First-principles data

wurtzite AlN, Y_Al-Sc_Al, charge 0, atom: Y with 5 N at 2.16 to 2.99 Å, part of the defect by HSE06 ΔSCF on r²SCAN geometries (remark: such values missed their lab check, which had only other elements) => core-level Y 3d binding-energy shift (relative to Y on Al's site at charge 0) -0.03 eV
4H-SiC, defect pair of vanadium incorporated on the Si sublattice and P incorporated on the Si sublattice, most stable geometry for each charge state by DD-r²SCAN (remark: the pair may not be bound; not checked against measurements) => transition level above valence band (+2/+1) 0.68 eV, pressure coefficient of the transition level's height above the valence band (+2/+1) 10 meV/GPa, pressure coefficient of the transition level's depth below the conduction band (+2/+1) -7 meV/GPa
layered hexagonal (held flat) Al0.67Sc0.33N with Zn on 8.33% of the cation sites and O on 8.33% of the anion sites, stress-free, one quasi-random Al28Sc16Zn4N44O4 cell by HSE06 on r²SCAN+rVV10 geometries (remark: this method missed its lab check) => computed band gap (counting any defect levels) 2.8 eV
amorphous HfSiO4, reaction Hf-O + H2S → Hf-SH + H-O of one molecule with one Hf-O bond, at one 2.06 Å bond picked as typical, with the attacked Hf bonded to 6 O, and the leaving O to 3 Hf at angles of 111° and 115° to the bond by r²SCAN+rVV10 (remark: this method missed its lab check on reaction energies; a learned potential made the glass; other bonds change too; the search is unsure in glasses with a metal; the attacked bond doesn't fully break) => reaction energy (from the free gas and the empty glass, negative if favourable) 0.91 eV
reaction Ru(acac)2(CO)2* + O* → Ru(acac)2(CO)* + CO2* on Ru(10-11), acac: acetylacetonate by rev-vdW-DF2 (remark: this method missed its lab check; the barrier may be far too high, as the path may not begin at the reactant's lowest pose; only an estimate, as no saddle converged) => activation barrier from the separately adsorbed reactants 1.82 eV
a-Ga-Zn-O (cation ratio Ga:Zn = 1:5), O atom (bonded to 1 Ga and 3 Zn; to 1 Ga and 2 Zn without the defect; 2.74 Å from the defect) at an O vacancy holding two H (charge 0; as two H on metals; the missing O was bonded to 1 Ga and 3 Zn; nearest metals Ga at 1.6 Å, Zn at 2.1 Å, Zn at 2.2 Å, Zn at 3.0 Å and Zn at 3.5 Å) by r2SCAN meta-GGA (remark: not checked against measurements; a learned potential made the glass; includes a lasting rearrangement of the glass; with the core hole its sign may differ) => initial-state O 1s binding-energy shift (relative to its element's mean in the defect-free film) -0.05 eV, initial-state O 1s binding-energy shift (relative to the same atom without the defect) 0.17 eV
tantalum cluster (n = 4) on a monolayer MoTe2 support, most stable isomer lying flat on the surface by r²SCAN+rVV10 (remark: the flat form isn't level) => shortest Ta-Ta distance within the cluster 2.45 Å, shortest distance to a surface Te atom 2.75 Å, net Bader charge on the cluster 1.16 e, net Hirshfeld spin moment on the cluster 1.1 μB, adhesion energy against the free cluster frozen in this shape (positive if bound) 4.33 eV
Si [Fd-3m], interstitial Mg at the 90° Shockley partial, Burgers vector 1/6⟨112⟩, line along ⟨110⟩, glide plane (111), core structure: glide set, with the single-period reconstruction, one defect per 15.4 Å of line by r2SCAN meta-GGA (remark: this method missed its lab check; the clean core has a lower form, which was corrected for) => binding energy to the dislocation (positive if they attract, Fermi level at mid-gap, charge +1 at the core and +2 in the bulk) 0.91 eV, binding energy to the dislocation (positive if they attract, charge +2) 0.73 eV, binding energy to the dislocation (positive if they attract, charge +1) 1.10 eV
clean Ir(111), ordered monolayer of the carboxylic acid C7H6O2 (R-COOH → RCOO* + ½ H2, R = phenyl), grafting density 3.93 molecules/nm², 2 per simulation cell by rev-vdW-DF2 (remark: not checked against measurements) => work function of the uncoated surface 5.79 eV
OH-terminated m-HfO2(001) (7.6 bridging OH nm⁻²), surface Hf atom (bonded to 6 O, and to 2 F of the adsorbate; 1.3 Å below the adsorbate-free surface's top heavy atom) beside reacted XeF2 (split into Xe (with no bond to the surface) and 2 × F (on Hf)), θ = 0.95 nm⁻² by PBEsol ΔSCF on r²SCAN+rVV10 geometries (remark: its lab check passed, but had no case like this; other products may be lower; less sure for a transition metal in a compound) => core-level Hf 4f7/2 binding-energy shift (relative to the substrate's own line) 0.44 eV
glassy La2Si2O7, reaction Si-O + CH3OH → Si-OCH3 + H-O of one molecule with one Si-O bond, at one 1.63 Å bond picked for a low transition state and for a low product, with the attacked Si bonded to 4 O, and the leaving O to 1 Si and 2 La at angles of 100° and 130° to the bond by r²SCAN+rVV10 (remark: barely checked against measurements; a learned potential made the glass; other bonds change too; probably about 0.2 eV too low, to judge by coupled cluster on molecules; the search is unsure in glasses with a metal; the highest of 2 saddles; includes a lasting rearrangement of the glass) => transition-state energy (relative to the free gas and the empty glass) -0.04 eV
bond scission in SiHCl3* yielding SiHCl2* + Cl* on Si-terminated Mo3Si(110) after adsorption of an additional 8.9 Si atoms nm⁻², in-plane cell area 1.35 nm² by rev-vdW-DF2 (remark: this method missed its lab check on clean surfaces' barriers; it binds differently on the clean surface; the clean surface's value is doubtful) => energy of the transition state less that on the clean surface, both relative to the gas 0.70 eV
clean Cu(110), O atom (in ClMoO2; bonded to Mo, and to Cu of the surface) of the adsorbed product of the step MoO2Cl2 → MoO2Cl* + Cl*, θ = 0.93 nm⁻² by PBEsol ΔSCF on r²SCAN+rVV10 geometries (remark: its lab check passed, but had no case like this; not fully relaxed in its magnetic state; the product may have lower forms) => core-level O 1s binding energy (from the Fermi level, calibrated to one measured line) 530.42 eV
amorphous Al3O3N, reaction Al-O + NH3 → Al-NH2 + H-O of one molecule with one Al-O bond, at one 1.98 Å bond picked as typical, with the attacked Al bonded to 3 O and 2 N, and the leaving O to 3 Al at angles of 88° and 123° to the bond by rev-vdW-DF2 on r²SCAN+rVV10 geometries (remark: the same calculation in r2SCAN+rVV10 missed its lab check on reaction energies; a learned potential made the glass; other bonds change too; the search is unsure in glasses with a metal) => reaction energy (from the free gas and the empty glass, negative if favourable) 2.57 eV
hexagonal Zr [P63/mmc], palladium impurity atoms dissolved by r2SCAN meta-GGA (remark: this method missed its lab check on differences between solutes) => equilibrium activation energy of diffusion by vacancies, from its most stable site 3.01 eV
reaction of adsorbed NH3 with adsorbed I to form adsorbed NH2 and adsorbed HI on the Al-terminated (10-11) facet of Ni2Al3 by r²SCAN+rVV10//rev-vdW-DF2 (remark: not checked against measurements) => reaction energy (each species adsorbed separately) 1.45 eV